First-principles data

calcium iron oxide (Ca₅FeO₆) (C2/m) was studied in r²SCAN+U, where its closest Fe–O contact distance equals 2.16 angstrom and its closest Ca–O contact distance equals 2.33 angstrom.
Within r2SCAN, MgNi2RhC (P4/mmm) is found to have a closest Ni–C contact distance of 1.90 angstrom, a closest Rh–C contact distance of 2.00 angstrom and a closest Mg–Rh contact distance of 2.69 angstrom.
V₃MoMn₄ intermetallic (Pmmm) was studied in r2SCAN, where its closest V–Mn contact distance equals 2.59 angstrom and its closest Mo–Mn contact distance equals 2.61 angstrom.
Within r2SCAN, La3Sc7Ir4 (C2/m) is found to have a closest Sc–Ir contact distance of 2.70 angstrom and a closest La–Ir contact distance of 3.09 angstrom.
hafnium zirconium copper silicide (HfZrCuSi₄) (Cmcm) was studied in r2SCAN, where its closest Cu–Si contact distance equals 2.38 angstrom, its minimum Si–Si interatomic distance equals 2.41 angstrom, its closest Hf–Si contact distance equals 2.69 angstrom and its closest Zr–Si contact distance equals 2.75 angstrom.
Within r2SCAN, Zr₂Mn₃Ga intermetallic (R3̄m) is found to have a closest Mn–Ga contact distance of 2.61 angstrom and a closest Zr–Mn contact distance of 3.04 angstrom.
LiScPdSn intermetallic (F4̄3m) was studied in r2SCAN, where its closest Li–Sc contact distance equals 2.81 angstrom, its closest Li–Sn contact distance equals 2.81 angstrom and its closest Sc–Pd contact distance equals 2.81 angstrom.
Ni7GeSb2 (I4/mmm) was studied in r2SCAN, where its closest Ni–Ge contact distance equals 2.47 angstrom, its minimum Ni–Ni interatomic distance equals 2.47 angstrom and its closest Ni–Sb contact distance equals 2.54 angstrom.
Within r2SCAN, LaMnC2 (Amm2) is found to have a minimum C–C interatomic distance of 1.41 angstrom, a closest Mn–C contact distance of 2.03 angstrom and a closest La–C contact distance of 2.77 angstrom.
Within r²SCAN+U, Co3Al2Si3O12 (Ia-3d) is found to have a closest Si–O contact distance of 1.64 angstrom, a closest Al–O contact distance of 1.89 angstrom and a closest Co–O contact distance of 2.21 angstrom.
Within r²SCAN+rVV10, LiSeBr₄ (P1̄) is found to have a closest Se–Br contact distance of 2.52 angstrom and a closest Li–Br contact distance of 2.65 angstrom.
Y2MgRh3 (P-3m1) was studied in r2SCAN, where its closest Y–Rh contact distance equals 2.76 angstrom and its closest Mg–Rh contact distance equals 2.77 angstrom.
Within r2SCAN, rubidium lead fluoride (Rb₃PbF₇) (Cm) is found to have a closest Pb–F contact distance of 2.11 angstrom and a closest Rb–F contact distance of 2.69 angstrom.
La₂OSBr₂ (Pmc2₁) was studied in r²SCAN+rVV10, where its closest La–O contact distance equals 2.40 angstrom, its closest La–S contact distance equals 2.84 angstrom and its closest La–Br contact distance equals 2.95 angstrom.
lanthanum ruthenium silicide (La₂Ru₃Si₅) (Ibam) was studied in r2SCAN, where its closest Ru–Si contact distance equals 2.45 angstrom and its closest La–Si contact distance equals 3.04 angstrom.
Within r2SCAN, Fe₅Co intermetallic (P1̄) is found to have a closest Fe–Co contact distance of 2.45 angstrom and a minimum Fe–Fe interatomic distance of 2.45 angstrom.
Within r2SCAN, PdAu₆Ga intermetallic (I4/mmm) is found to have a minimum Au–Au interatomic distance of 2.82 angstrom and a closest Pd–Ga contact distance of 2.82 angstrom.
Within r2SCAN, Zr₅TiGa₃ intermetallic (P6₃/mcm) is found to have a closest Zr–Ga contact distance of 2.77 angstrom, a minimum Ti–Ti interatomic distance of 2.90 angstrom and a minimum Zr–Zr interatomic distance of 2.90 angstrom.
Within r2SCAN, MgAgGa₁₄ intermetallic (P4/mmm) is found to have a closest Ag–Ga contact distance of 2.91 angstrom, a minimum Ga–Ga interatomic distance of 2.91 angstrom and a closest Mg–Ga contact distance of 2.93 angstrom.
Within r2SCAN, MgCu₅Au₆ intermetallic (Immm) is found to have a closest Cu–Au contact distance of 2.65 angstrom and a closest Mg–Au contact distance of 2.75 angstrom.
Within r2SCAN, VSb₂ (vanadium diantimonide) (C2/m) is found to have a closest V–Sb contact distance of 2.73 angstrom.
Na₂N₂O₃·H₂O (Pbcm) was studied in r2SCAN, where its closest H–O contact distance equals 0.98 angstrom, its minimum N–N interatomic distance equals 1.28 angstrom, its closest N–O contact distance equals 1.31 angstrom and its closest Na–O contact distance equals 2.34 angstrom.
Sc₂Co₃Cu intermetallic (R3̄m) was studied in r2SCAN, where its minimum Co–Co interatomic distance equals 2.41 angstrom, its closest Co–Cu contact distance equals 2.51 angstrom and its closest Sc–Co contact distance equals 2.83 angstrom.
Within r²SCAN+rVV10, NiNSe (P2₁/c) is found to have a minimum N–N interatomic distance of 1.09 angstrom and a closest Ni–Se contact distance of 2.35 angstrom.
magnesium ruthenium oxide (MgRuO₄) (P2₁/c) was studied in r2SCAN, where its closest Ru–O contact distance equals 1.83 angstrom and its closest Mg–O contact distance equals 2.04 angstrom.
Within r2SCAN, calcium copper sulfide (CaCu₂S₂) (Pnma) is found to have a closest Cu–S contact distance of 2.31 angstrom and a closest Ca–S contact distance of 2.85 angstrom.
Within r2SCAN, Ti₃Cu₂Au₂ intermetallic (I4/mmm) is found to have a minimum Cu–Cu interatomic distance of 2.63 angstrom, a closest Ti–Cu contact distance of 2.64 angstrom, a closest Cu–Au contact distance of 2.71 angstrom and a closest Ti–Au contact distance of 2.73 angstrom.
Th₄Si₂AsSe (I4/mmm) was studied in r²SCAN+rVV10, where its closest Th–As contact distance equals 2.96 angstrom, its closest Th–Se contact distance equals 3.00 angstrom and its closest Th–Si contact distance equals 3.00 angstrom.
Cs4Pm3TmS8 (R-3m) was studied in r²SCAN+rVV10, where its closest Tm–S contact distance equals 2.75 angstrom, its closest Pm–S contact distance equals 2.83 angstrom and its closest Cs–S contact distance equals 3.46 angstrom.
Nb₃SiN (Cmcm) was studied in r2SCAN, where its closest Nb–N contact distance equals 2.13 angstrom and its closest Nb–Si contact distance equals 2.57 angstrom.
ZnAlAsS (R3m) was studied in r2SCAN, where its closest Al–S contact distance equals 2.31 angstrom, its closest Al–As contact distance equals 2.41 angstrom and its closest Zn–S contact distance equals 2.41 angstrom.
Within r2SCAN, platinum antimonide (Pt₅Sb₂) (Cmcm) is found to have a closest Pt–Sb contact distance of 2.63 angstrom.